B2H6 adsorbed on a free monolayer of h-BN, coverage 0.74 per nm², intact
functional: rev-vdW-DF2//r2SCAN+rVV10
remark: not checked against measurements
adsorbate binding energy E_b (more negative = stronger binding): -0.23 eV

GaMe3 adsorbed on bare TiC(100), coverage 0.82 per nm², intact
functional: rev-vdW-DF2
remark: the same calculation in r2SCAN+rVV10 missed its lab check; at best metastable, as a reacted form is lower in r2SCAN+rVV10
adsorbate binding energy E_b (more negative = stronger binding): -1.29 eV

Al(CH3)3 adsorbed on Al/Rh-terminated RhAl(110) precovered with 15.8 Rh per nm², 1.01 nm² cell
functional: rev-vdW-DF2
remark: this method missed its lab check on clean surfaces; a bond is so stretched that an adsorbate may be little more than its pieces; an adsorbed state may be short-lived; it may split as it lands
adsorption energy ΔE_ads (exothermic negative): -2.52 eV
adsorption energy relative to that on the clean surface (positive = destabilized): -1.05 eV

Ti(N(CH3)2)2Cl2 adsorbed on Si-terminated C54-TiSi2(111) precovered with 5.1 I per nm², in-plane cell area 1.36 nm²
functional: optB88-vdW//rev-vdW-DF2
remark: the same calculation in rev-vdW-DF2 missed its lab check on clean surfaces
adsorption energy ΔE_ads (exothermic negative): -0.85 eV

acetic acid adsorbed on α-quartz SiO2(10-10) with 7.6 vicinal silanols per nm², 0.76 intact molecules per nm²
functional: RPBE-D3//r2SCAN+rVV10
remark: the same calculation in r2SCAN+rVV10 missed its lab check
adsorbate binding energy E_b (more negative = stronger binding): -0.58 eV

Ni(dmap)2 adsorbed on Ni/Si-terminated NiSi(111) precovered with 3.9 CH3 per nm², 1.54 nm² cell, dmap: 1-dimethylamino-2-propoxide
functional: r2SCAN+rVV10//rev-vdW-DF2
remark: the same calculation in rev-vdW-DF2 missed its lab check on clean surfaces; a bond is so stretched that an adsorbate may be little more than its pieces
adsorption energy ΔE_ads (exothermic negative): -2.86 eV

TaCl5 on O-precovered W(110) (half monolayer, threefold hollows, 2×1 periodicity), 0.88 intact molecules per nm²
functional: rev-vdW-DF2
remark: not checked against measurements; at best metastable, as a reacted form is lower in r2SCAN+rVV10
adsorbate binding energy E_b (more negative = stronger binding): -1.42 eV

SiCl4 adsorbed on silicon-terminated CoSi2(111) with a precoverage of 3.4 cyclopentadienyl per nm², in-plane cell area 1.49 nm²
functional: r2SCAN+rVV10//rev-vdW-DF2
remark: the same calculation in rev-vdW-DF2 missed its lab check on clean surfaces; the search may have missed a lower arrangement of the layer
adsorption energy ΔE_ads (exothermic negative): -0.46 eV